Computed values

formula & space group & method & bulk modulus [GPa] \\
\hline
ScHfZr₆ & Amm2 & MACE-MPA-0 (machine-learned potential) & 92 \\
Ta2CoSi2 & Immm & HSE06 & 245 \\
KLiZnTe₂ & I4̄m2 & PET-OMat-S (machine-learned potential) & 20 \\
MgGa2SnAs4 & I-42m & PBEsol & 60 \\
MgHgTe₂ & Pmn2₁ & PET-MAD-S 1.6 (machine-learned potential) & 37 \\
BSi₂As & I4̄2d & PBEsol & 111 \\
Ca3PdIn3Ge2 & P-62m & PET-OMat-S (machine-learned potential) & 53 \\
CsRbInBiI₆ & R3 & MACE-MPA-0 (machine-learned potential) & 12 \\
Zr₂N₂Te & P6₃/mmc & PBEsol & 142 \\
CmCl₃ & P6₃/m & PBEsol & 40 \\
Sr2La2CoTe2O12 & R-3 & HSE06 & 110 \\
NiPd₇Cu₂ & Amm2 & MACE-MPA-0 (machine-learned potential) & 147 \\